DFT results

Compound	Space group	Case	Method	Result
La4Ir3Zn	Pmm2	+4.5% uniaxial strain along [100], other dimensions held	DFT-PBEsol	electronic density of states near the Fermi level (within about 0.2 eV) 0.674 states/eV per atom; E(ε) − E(0) 15.65 meV atom⁻¹; tension-positive uniaxial stress 4.598 GPa
SnHf2S4Te2	P3m1, #156	ε_biax = -0.8% in the (0001) plane	revTPSS	electronic density of states near the Fermi level (within about 0.2 eV) 0.253 states/eV per atom
Al3Ni2CoZr2Hf	Amm2, #38	ε_biax = +2% in the (001) plane	DFT-r2SCAN	electronic density of states near the Fermi level (within about 0.2 eV) 0.648 states/eV per atom; E(ε) − E(0) 8.892 meV atom⁻¹; direction-averaged in-plane stress σip (positive for tension) 4.420 GPa
alpha-titanium(III) chloride	R-3, #148	cell parameters taken from CrCl3	rev-vdW-DF2	electronic density of states near the Fermi level (within about 0.2 eV) 0.677 states/eV per atom; near-EF spin polarization 99.87 %; maximum local spin moment 0.833 μB
AlCuNd	P-62m, #189	-	v2-sregTM	electronic density of states near the Fermi level (within about 0.2 eV) 0.971 states/eV per atom; near-EF spin polarization 54.12 %; maximum local spin moment 2.921 μB
Ti3V2C3N2	I4/mmm	on the lattice of Hf3V2C3N2	DFT-HSE06	electronic density of states near the Fermi level (within about 0.2 eV) 0.392 states/eV per atom
Hf5Ru3	P4/mmm	on the lattice of Ti5Ru3	DFT-PBEsol	electronic density of states near the Fermi level (within about 0.2 eV) 0.539 states/eV per atom; polycrystalline shear modulus in the Voigt-Reuss-Hill approximation 141.1 GPa; Hill-averaged Young's modulus 372.6 GPa; elastic stiffness c11 558.9 GPa; elastic stiffness c12 249.8 GPa; elastic stiffness c13 257.8 GPa
AgAuBa	C2/m, #12	-	DFT-PBEsol	electronic density of states near the Fermi level (within about 0.2 eV) 0.402 states/eV per atom
BaVCoP2	I-4m2	at 1.5 GPa	DFT-r2SCAN	electronic density of states near the Fermi level (within about 0.2 eV) 0.574 states/eV per atom; near-EF spin polarization -34.70 %; maximum local spin moment 1.302 μB
Zr4ZnC2Bi	P-6m2, #187	(10-10) in-plane biaxial strain of +2%, no out-of-plane cell relaxation	DFT-PBEsol	electronic density of states near the Fermi level (within about 0.2 eV) 0.599 states/eV per atom; E(ε) − E(0) 10.24 meV atom⁻¹; direction-averaged in-plane stress σip (positive for tension) 4.957 GPa
Al3InRh4	P4/mmm, #123	ε_biax = -2% in the (001) plane	DFT-PBEsol	electronic density of states near the Fermi level (within about 0.2 eV) 0.280 states/eV per atom; E(ε) − E(0) 5.744 meV atom⁻¹; direction-averaged in-plane stress σip (positive for tension) -3.835 GPa
Mo2NiCo	P4/mmm	on the lattice of Mo2RhCo	DFT-PBEsol	electronic density of states near the Fermi level (within about 0.2 eV) 0.892 states/eV per atom; near-EF spin polarization 15.63 %; polycrystalline shear modulus in the Voigt-Reuss-Hill approximation 97.75 GPa; Hill-averaged Young's modulus 252.1 GPa; elastic stiffness c11 274.9 GPa; elastic stiffness c12 198.0 GPa